Calculated properties

We ran DFT-r2SCAN on Ga2Al4O9(100) (C2/m) and found that its surface energy is 0.82 J/m².
When PbCu7In8Te16(101) (I-4) is calculated with DFT-r2SCAN, the surface energy is 0.23 J/m².
We ran DFT (LDA) on YIrSi(102) (Pnma) and found that its surface energy is 1.81 J/m².
When the (111) surface of Ga8BiSb7 (F-43m) is calculated with r2SCAN+rVV10 (remark: may be polar), the surface energy is 0.86 J/m².
When Zr3WN6(332) (Ia-3) is calculated with DFT-r2SCAN, the surface energy is 1.33 J/m².
We ran DFT-r2SCAN on Hf3C2Sb(0001) (P6_3/mmc) and found that its surface energy is 1.40 J/m².
We ran DFT-r2SCAN on the (111) surface of FeNiPt2 (P4/mmm) and found that its surface energy is 1.90 J/m².
We ran DFT-r2SCAN on the (311) surface of C54 TiSi2 (Fddd) and found that its surface energy is 1.82 J/m².
When the (10-10) surface of dhcp La (P63/mmc) is calculated with DFT-r2SCAN, the surface energy is 0.78 J/m².
When SbBr3(111) (Pnma) is calculated with r2SCAN+rVV10, the surface energy is 0.15 J/m².
We ran DFT-r2SCAN on Al2CS(110) (Pna2_1) (remark: may be polar) and found that its surface energy is 1.44 J/m².
We ran r2SCAN+rVV10 on SrY2O4(100) (Fd-3m) (remark: perhaps lowered by a distortion) and found that its surface energy is 1.90 J/m².
When Sr4IrO6(12-32) (R-3c) is calculated with DFT-r2SCAN, the surface energy is 1.13 J/m².
We ran DFT-r2SCAN on the (010) surface of Ba4Nb14O23 (Cmmm) and found that its surface energy is 1.18 J/m².
We ran DFT-r2SCAN on Sr2CuGeSi2(111) (Fmmm) and found that its surface energy is 0.90 J/m².
We ran r2SCAN+rVV10 on the (100) surface of Zr3AlO (Pm-3m) and found that its surface energy is 1.52 J/m².
We ran DFT-r2SCAN on Sc3Ir2In3(10-10) (P-62m) and found that its surface energy is 1.30 J/m².
We ran DFT-PBEsol on the (11-22) surface of nickeline (NiAs) (P63/mmc) (no spin) and found that its surface energy is 1.03 J/m².
We ran DFT-r2SCAN on the (11-21) surface of NdCu3S3 (P-31m) and found that its surface energy is 0.43 J/m².
We ran r2SCAN+rVV10 on TlHgAsS3(001) (Cmce) and found that its surface energy is 0.23 J/m².
When chalcopyrite-type CuPN2(111) is calculated with r2SCAN+rVV10 (remark: may be polar), the surface energy is 1.99 J/m².
When the (12-32) surface of Sr3Ta4O12F2 (R-3m) is calculated with DFT-r2SCAN (remark: perhaps lowered by a distortion), the surface energy is 1.18 J/m².
We ran DFT-r2SCAN on Hf2Si(001) (I4/mcm) and found that its surface energy is 2.38 J/m².
We ran r2SCAN+rVV10 on Ba3V2S8(01-15) (R-3m) and found that its surface energy is 0.44 J/m².